DFT (LDA) run on Fe4Co5Al3 (No. 44) finished: net magnetization = 1.14 μB per atom
DFT-r2SCAN run on Ti3In2 (No. 166) finished: net magnetization = 0.33 μB per atom
DFT-r2SCAN run on Cr2Rh2C (No. 166), (10-11) face, 9.3 Å thick film (remark: doubtful) finished: net magnetization = 0.28 μB per atom
BEEF-vdW run on CuV2F12 (No. 2), freestanding sheet, layer count 2 finished: net magnetization = 0.07 μB per atom
LDA (VWN) run on HoIn3 (No. 221), (1 1 1) face, 5.3 Å thick film finished: net magnetization = 0.87 μB per atom
DFT-r2SCAN run on ZrTiAg, (101)-oriented film, approximately 10 Å thick, with Li on the outermost Ag sites finished: net magnetization = 0.25 μB per atom
optB88-vdW run on FePd6Zn5 (No. 12), (1 0 0) face, 13.0 Å thick film finished: net magnetization = 0.29 μB per atom
MVS run on NaCl-type neptunium monosulfide, (0 0 1) face, 5.4 Å thick film finished: net magnetization = 2.04 μB per atom
r²SCAN+rVV10 run on Ti2CrRh (No. 123), (1 1 0) face, 10.6 Å thick film finished: net magnetization = 0.45 μB per atom
DFT-PBEsol run on Mg2Sc2MnS6 (No. 12), (1 1 0) face, 5.2 Å thick film finished: net magnetization = 0.45 μB per atom
HSEsol run on Fe5Al2 (R-3m), (0001) surface, 11.6 Å film finished: net magnetization = 1.95 μB per atom
DFT-r2SCAN run on CuMnBiSe3 (No. 11), (0 1 0) face, 5.9 Å thick film (remark: not the ground state) finished: net magnetization = 0.61 μB per atom
TM run on CmAs, (001) film, about 12 Å thick, with Sn for the outermost Cm finished: net magnetization = 1.73 μB per atom
DFT-PBEsol run on Tb2B2C3 (No. 65), (1 0 0) face, 6.6 Å thick film finished: net magnetization = 1.73 μB per atom
LDA+U run on NaMn3O6 (No. 12), (0 1 0) face, 12.6 Å thick film finished: net magnetization = 1.00 μB per atom
vdW-DF-cx run on IrCo2Ag (R-3m), (11-20) surface, 6.6 Å film finished: net magnetization = 0.87 μB per atom
DFT (LDA) run on U2SbN2 (No. 164), (11-20) face, 3.8 Å thick film finished: net magnetization = 0.58 μB per atom
DFT-HSE06 run on GdCuOSe (No. 129), (1 0 0) face, 3.9 Å thick film finished: net magnetization = 1.75 μB per atom
HSEsol run on Mg5VO6 (No. 12), (0 1 0) face, 4.5 Å thick film finished: net magnetization = 0.21 μB per atom
r²SCAN+SOC run on MoBr2Cl2 (C2/m) finished: net magnetization = 0.20 μB per atom
DFT-HSE06 run on Ni7Zn3 (No. 12), (0 1 0) face, 5.4 Å thick film (remark: doubtful: the cells may be in different spin or electronic states, so their differences needn't come from the stated change) finished: net magnetization = 0.61 μB per atom
DFT-PBEsol run on HfTi7Ta4Fe4 (No. 12) (remark: doubtful: it relaxed to a cell whose proportions differ from the given one's by over 8%) finished: net magnetization = 0.04 μB per atom
DFT-PBEsol run on full-Heusler MnCo2Al, (1 1 0) face, 9.9 Å thick film finished: net magnetization = 1.05 μB per atom
DFT-PBEsol run on Ni6Co2CuIn6 (No. 148) finished: net magnetization = 0.31 μB per atom
DFT-PBEsol run on CaRuO3 (Pnma), (001) surface, 5.3 Å film finished: net magnetization = 0.31 μB per atom
DFT-PBEsol run on Pt4Ni5 (No. 139), (1 0 0) face, 15.6 Å thick film finished: net magnetization = 0.52 μB per atom
DFT-r2SCAN run on Ti3VN4 (No. 221) finished: net magnetization = 0.21 μB per atom
DFT-PBEsol run on CsUAuTe3 (No. 63), (1 1 0) face, 4.2 Å thick film finished: net magnetization = 0.33 μB per atom
BEEF-vdW run on FeCo2Pt (No. 119), (1 0 0) face, 3.6 Å thick film finished: net magnetization = 1.80 μB per atom
DFT-HSE06 run on lithium hexachloroiridate(IV) (Li2IrCl6) (No. 148), freestanding sheet, layer count 2 finished: net magnetization = 0.11 μB per atom
DFT-HSE06 run on NbCr2Se2S4 (No. 8) finished: net magnetization = 0.59 μB per atom
DFT (LDA) run on Ni5Cu (No. 123) finished: net magnetization = 0.44 μB per atom